PBEsol+DMFT run on ordered MoS0.5Se1.5 in C2/m finished: maximum dynamically screened moment of a d shell in the paramagnetic state = 0.125 μ_B, instantaneous d-shell moment (maximum over sites) = 1.796 μ_B, mass enhancement m*/m = 1.113
PBEsol+DMFT run on CrMn2Ru in Fm-3m finished: maximum dynamically screened moment of a d shell in the paramagnetic state = 3.768 μ_B, instantaneous d-shell moment (maximum over sites) = 3.966 μ_B
PBEsol+DMFT run on LaNi2P2 in I4/mmm finished: maximum dynamically screened moment of a d shell in the paramagnetic state = 0.030 μ_B, instantaneous d-shell moment (maximum over sites) = 0.983 μ_B, mass enhancement m*/m = 1.180
PBEsol+DMFT run on VSSe in P3m1 finished: maximum dynamically screened moment of a d shell in the paramagnetic state = 0.534 μ_B, instantaneous d-shell moment (maximum over sites) = 1.853 μ_B, mass enhancement m*/m = 1.537